First-principles data

Formula & Symmetry & Case & Theory & Remark & Result \\
\hline
α-quartz SiO2 & P3221 & P on Si's site next to interstitial H, charge -1, spin 1/2, about C1 symmetry, nucleus: O with 1 Si at 1.59 Å and 1 P at 1.77 Å, 1.77 Å from the atom with the most spin & HSE & this charge is never the stable one & ¹⁷O isotropic hyperfine coupling constant -90.9 MHz; anisotropic part b of the ¹⁷O hyperfine interaction (A∥ = a$_{iso}$ + 2b) -14.6 MHz; electric quadrupole interaction constant eQV_zz/h of O-17 -6.79 MHz; η$_{EFG}$ 0.40; net spin within the atom's Voronoi cell 0.100 electrons; local s-channel spin population (PAW-sphere projection) 0.010 electrons \\
monoclinic HfO2 & P21/c & C on O's site next to N on O's site, charge +2, spin 1/2, on the O site with 3 Hf at a mean 2.08 Å and the O site with 3 Hf at a mean 2.08 Å, about C1 symmetry, nucleus: O with 4 Hf at 2.11 to 2.32 Å, 3.52 Å from the atom with the most spin & HSE & - & ¹⁷O isotropic hyperfine coupling constant -6.21 MHz; anisotropic part b of the ¹⁷O hyperfine interaction (A∥ = a$_{iso}$ + 2b) -1.67 MHz; electric quadrupole interaction constant eQV_zz/h of O-17 -0.60 MHz; η$_{EFG}$ 0.48; net spin within the atom's Voronoi cell 0.011 electrons; local s-channel spin population (PAW-sphere projection) 0.001 electrons \\
ZnGaInO$_{4}$ & P2/m & chromium at the gallium position (CrGa), Ga and Zn ordered in rows, charge 0, spin 3/2, about Cs symmetry, nucleus: O with 1 Ga at 1.86 Å, 1 Cr at 1.94 Å and 1 Zn at 2.01 Å, 1.94 Å from the atom with the most spin, mean of 2 alike & r2SCAN on HSE06 geometries & in a test radical the isotropic part was over 25% off the all-electron value & ¹⁷O isotropic hyperfine coupling constant -9.62 MHz; anisotropic part b of the ¹⁷O hyperfine interaction (A∥ = a$_{iso}$ + 2b) 2.12 MHz \\
α-Al$_{2}$O$_{3}$ & - & fluorine–vacancy defect pair (FO–VAl), charge 0, spin 1, about C1 symmetry, nucleus: O with 4 Al at 1.86 to 2.07 Å, 2.29 Å from the atom with the most spin & HSE & - & ¹⁷O isotropic hyperfine coupling constant -17.2 MHz; anisotropic part b of the ¹⁷O hyperfine interaction (A∥ = a$_{iso}$ + 2b) -12.3 MHz; electric quadrupole interaction constant eQV_zz/h of O-17 3.42 MHz; η$_{EFG}$ 0.73; net spin within the atom's Voronoi cell 0.141 electrons; local s-channel spin population (PAW-sphere projection) 0.005 electrons \\
wurtzite ZnO & P6$_{3}$mc & copper–nitrogen defect pair (CuZn–NO), charge +2, spin 1, about Cs symmetry, nucleus: O with 1 N at 1.36 Å and 2 Zn at 2.11 Å, 1.36 Å from the atom with the most spin & r2SCAN on HSE06 geometries & in a test radical the isotropic part was over 25% off the all-electron value & ¹⁷O isotropic hyperfine coupling constant -21.5 MHz; anisotropic part b of the ¹⁷O hyperfine interaction (A∥ = a$_{iso}$ + 2b) -12.0 MHz \\
rutile TiO$_{2}$ & P4$_{2}$/mnm & gallium at the titanium position (GaTi), charge 0, spin 1/2, about C1 symmetry, nucleus: O with 3 Ti at 1.92 to 2.01 Å, 2.74 Å from the atom with the most spin, mean of 2 alike & r2SCAN on HSE06 geometries & in a test radical the isotropic part was over 25% off the all-electron value & ¹⁷O isotropic hyperfine coupling constant -4.30 MHz; anisotropic part b of the ¹⁷O hyperfine interaction (A∥ = a$_{iso}$ + 2b) -4.61 MHz \\
monoclinic ZrO2 & P21/c & C on O's site, charge +2, spin 1, on the O site with 3 Zr at a mean 2.09 Å, about C1 symmetry, nucleus: O with 4 Zr at 2.13 to 2.32 Å, 2.58 Å from the atom with the most spin & r2SCAN on HSE06 geometries & this charge is never the stable one; the ground state is unsure; in a test radical the isotropic part was over 25% off the all-electron value & ¹⁷O isotropic hyperfine coupling constant -12.5 MHz; anisotropic part b of the ¹⁷O hyperfine interaction (A∥ = a$_{iso}$ + 2b) -3.05 MHz \\